With GFN1-xTB (tight binding), we obtain for SnSi3CGe3 [Cm, #8] (+3% biaxial strain in the (001) plane) a mean atomic volume of 21.1 Å3/atom.